DFT results

Pd2HfIn (Fm-3m) was studied in r²SCAN, for the best-conducting or the mean polarisation, where its lowest plasmon energy for the most conductive or the average polarisation equals 13.08 eV.

Within r²SCAN+rVV10, for the best-conducting or the mean polarisation, orthorhombic Y2AsPo5 (No. 38) is found to have a lowest plasmon energy for the most conductive or the average polarisation of 15.29 eV.

Within r²SCAN, for the best-conducting or the mean polarisation, orthorhombic CaPtGa (No. 62) is found to have a lowest plasmon energy for the most conductive or the average polarisation of 12.96 eV.

orthorhombic BaSrCd4 (No. 44) was studied in r²SCAN, for the best-conducting or the mean polarisation, where its lowest plasmon energy for the most conductive or the average polarisation equals 7.93 eV.

orthorhombic LiMg2Pd3Sb3 (No. 44) was studied in r²SCAN, for the best-conducting or the mean polarisation, where its lowest plasmon energy for the most conductive or the average polarisation equals 2.45 eV.

Sr2NbO4 (P4/mmm) (wavelength: 633, thickness: 10) was studied in r²SCAN+rVV10, for the best-conducting or the mean polarisation, where its lowest plasmon energy for the most conductive or the average polarisation equals 1.92 eV and its photon energy at which the interband ε2 reaches 1 for the best-conducting or the mean polarization equals 4.34 eV.

cubic ScRu3C (No. 221) was studied in r²SCAN, for the best-conducting or the mean polarisation, where its lowest plasmon energy for the most conductive or the average polarisation equals 10.12 eV.

BaSrGa4 (P6/mmm) was studied in r²SCAN, for the best-conducting or the mean polarisation, where its lowest plasmon energy for the most conductive or the average polarisation equals 2.19 eV.

tetragonal BaNi2Sb2 (No. 139) (wavelength: 633, thickness: 10) was studied in PBEsol, for the best-conducting or the mean polarisation (remark: above a zero of ε1 at 0.96 eV that is too damped to count), where its lowest plasmon energy for the most conductive or the average polarisation equals 11.97 eV.

hexagonal Mg3AuGa5 (No. 189) was studied in r²SCAN, for the best-conducting or the mean polarisation, where its lowest plasmon energy for the most conductive or the average polarisation equals 14.07 eV.

cubic Y2PtAu (No. 225) (wavelength: 633, thickness: 10) was studied in PBEsol, for the best-conducting or the mean polarisation, where its lowest plasmon energy for the most conductive or the average polarisation equals 10.72 eV.

Within r²SCAN, for the best-conducting or the mean polarisation, BiSb (R-3m) (remark: above a zero of ε1 at 0.18 eV that is too damped to count) is found to have a lowest plasmon energy for the most conductive or the average polarisation of 14.48 eV.

tetragonal SrBiI (No. 129) was studied in r²SCAN+rVV10, for the best-conducting or the mean polarisation, where its lowest plasmon energy for the most conductive or the average polarisation equals 2.52 eV.

tetragonal Ca2BrF2 (No. 139) was studied in r²SCAN, for the best-conducting or the mean polarisation (remark: above a zero of ε1 at 0.43 eV that is too damped to count), where its lowest plasmon energy for the most conductive or the average polarisation equals 1.78 eV.

Within r²SCAN+D4, for the best-conducting or the mean polarisation, orthorhombic LuGeTe4 (No. 63) is found to have a lowest plasmon energy for the most conductive or the average polarisation of 2.30 eV.

hexagonal Lu6NiCu5Si6 (No. 189) was studied in r²SCAN, for the best-conducting or the mean polarisation (remark: above a zero of ε1 at 0.53 eV that is too damped to count), where its lowest plasmon energy for the most conductive or the average polarisation equals 16.29 eV.

Within r²SCAN, for the best-conducting or the mean polarisation, tetragonal YNiBN (No. 129) (remark: above a zero of ε1 at 1.75 eV that is too damped to count) is found to have a lowest plasmon energy for the most conductive or the average polarisation of 15.94 eV.

Pd2Cu2Zn3Sn2 (R-3m) (wavelength: 800, thickness: 10) was studied in PBEsol, for the best-conducting or the mean polarisation, where its lowest plasmon energy for the most conductive or the average polarisation equals 12.97 eV.

Within r²SCAN+rVV10, for the best-conducting or the mean polarisation, monoclinic PdAuTe4 (No. 10) (remark: above a zero of ε1 at 7.60 eV that is too damped to count) is found to have a lowest plasmon energy for the most conductive or the average polarisation of 17.96 eV.

hexagonal CaCuZn4 (No. 187) was studied in r²SCAN, for the best-conducting or the mean polarisation, where its lowest plasmon energy for the most conductive or the average polarisation equals 11.72 eV.

hexagonal In2TaMoS4 (No. 187) was studied in r²SCAN, for the best-conducting or the mean polarisation, where its lowest plasmon energy for the most conductive or the average polarisation equals 9.48 eV.

Within r²SCAN, for the best-conducting or the mean polarisation, tetragonal Li2Sr2Hg (No. 139) is found to have a lowest plasmon energy for the most conductive or the average polarisation of 6.79 eV.

monoclinic Ni2SiP3 (No. 4) (wavelength: 633, thickness: 10) was studied in PBEsol, for the best-conducting or the mean polarisation (remark: above a zero of ε1 at 0.91 eV that is too damped to count), where its lowest plasmon energy for the most conductive or the average polarisation equals 20.95 eV.

LiPbSb2 (P4/mmm) was studied in r²SCAN+rVV10, for the best-conducting or the mean polarisation, where its lowest plasmon energy for the most conductive or the average polarisation equals 4.67 eV.